DFT results

[RPBE] an As dangling bond (backed by one As, one Ga and one In) near the interface of Al2O3 on As-terminated In0.5Ga0.5As(001), 1.4 Å into the In0.5Ga0.5As from interface 2, the lower As-terminated (001) face of In0.5Ga0.5As against Al2O3, total charge 0, reaction: As-H → bare As + H in a nearby bond (remark: one path at one site in one model; the bonds that change differ from those named; the reactants have a lower arrangement; not checked against measurements): energy of the initial state relative to the neutral passivated site alone = 0.27 eV
[DFT (PBEsol)] the δ-Ni2Si(010) / 4 atomic planes of hcp Ru(0001) / δ-Ni2Si(010) junction, listed from the bottom up, matched at 2:11:2 surface cells, strained by up to 2.3%, each crystal's close-packed rows turned from the last one's by 1° then 1° (remark: the same calculation in r2SCAN missed its lab check; an idealized interface): work of adhesion (between the Ru and the upper Ni2Si) = 4.54 J/m²